HISS predicts that a sheet of MoNCl3 [P-1] (2 layers) has an ionization potential of 9.15 eV.